{"formula": "Mn₃Co₂Al₃", "sg": "P-6m2, no. 187", "xc": "PBE", "net moment [μB per atom]": 1.34}
{"formula": "ordered TaW₀.₅Mo₀.₅Si₄", "sg": "Cmm2, no. 35", "case": "under biaxial strain of -3% in the (100) plane", "xc": "PBE", "longest distance from Si to its first shell of neighbours [Å]": 2.667, "strain normal to the (100) plane [%]": 0.925}
{"formula": "B1 indium nitride", "xc": "PET-OMat-S (machine-learned potential)", "shear modulus (Hill average) [GPa]": 90.39, "Young's modulus (Hill average) [GPa]": 225.9, "elastic constant C11 [GPa]": 232.4, "elastic constant C12 [GPa]": 109.2, "elastic constant C44 [GPa]": 116.9, "Poisson's ratio (Hill average)": 0.249}
{"formula": "TaSbO₅", "sg": "Cmmm, no. 65", "xc": "SevenNet-l3i5 (machine-learned potential)", "transverse speed of sound in a polycrystal [km/s]": 3.375, "elastic Debye temperature [K]": 465.8}
{"formula": "Mg₃SbBi", "sg": "P3m1, no. 156", "case": "under biaxial strain of +1.6% in the (0001) plane", "xc": "r2SCAN", "lowest optical phonon at the zone centre (negative if imaginary) [cm⁻¹]": 64.52}
{"formula": "Ti2WMoC4", "sg": "C2/m", "xc": "PET-MAD-S 1.6 (machine-learned potential)", "lowest optical phonon at the zone centre (negative if imaginary) [cm⁻¹]": -151.5}
{"formula": "SnSb₂Te₄", "case": "two-dimensional crystal, biaxial in-plane strain ε = +1%", "xc": "PBE+SOC", "ionization potential [eV]": 4.85}
{"formula": "CrSi2", "sg": "P6422", "case": "+1.2% uniaxial strain along [0001]", "expt.": "unstrained CrSi2 (P6222): smallest direct gap = 0.67 eV (optical absorption)", "xc": "GW (G0W0@PBE)", "calculated smallest direct gap [eV]": 0.745}
{"formula": "titanium orthosilicate", "sg": "F-43m, no. 216", "case": "at p = 6 GPa", "xc": "PBEsol", "remark": "without LO-TO splitting", "top optical phonon [cm⁻¹]": 1146}
{"formula": "hafnium silicon selenide", "sg": "P4/nmm, no. 129", "xc": "vdW-DF-cx", "remark": "without LO-TO splitting", "top optical phonon [cm⁻¹]": 342}
{"formula": "Pt2Zn3", "sg": "P63/mmc", "xc": "LDA", "calculated band gap [eV]": 0.00}
{"formula": "Mg₂AsO₅", "sg": "Pnnm, no. 58", "xc": "LDA", "remark": "doubtful", "density of states within about 0.4 eV of the Fermi level [states/eV per atom]": 0.482}